First-principles data

Compound, Symmetry, Functional, Result
Be(N3)Cl, P21/m, r2SCAN, electronic permittivity 2.93
ScCO3(OH), P-1, r2SCAN+D4, density 2.19 g/cm³; energy above competing phases 55 meV/atom